DFT results

Calculations on cubic bismuth scandium oxide Bi<sub>12</sub>ScO<sub>20</sub> (I23) with DFT-r2SCAN yield a difference in reflectivity between polarization directions at a wavelength of 633 nm of 0 points, a ⟨ε<sub>2</sub>^inter⟩ (λ = 800–2500 nm) of 0.8, a mean absorption cross section per unit volume of a small sphere in water at wavelengths from 700 to 1350 nm of 1.36 μm² per μm³ and a mean absorption cross section per unit volume of a small sphere in water at wavelengths from 400 to 700 nm of 0.7 μm² per μm³.
Calculations on HfBi (Cmcm) with rev-vdW-DF2 yield a ΔE<sub>f</sub> of -0.2 eV/atom.
With DFT-r2SCAN, we obtain for orthorhombic indium gallium nitride InGaN<sub>2</sub> (Pmc2<sub>1</sub>) a calculated density of 6.61 g cm⁻³, an energy relative to competing phases of 33 meV per atom and a cohesive energy of 4.05 eV/atom.
Calculations on orthorhombic nickel arsenate (Cmce) with r2SCAN+U with independent particles and r2SCAN+U's gap, where absorption reaches 1 per μm (remark: by direct transitions alone, 0.87 eV above the indirect gap) yield a threshold energy hν for an absorption coefficient of 1 per micron of 3.87 eV.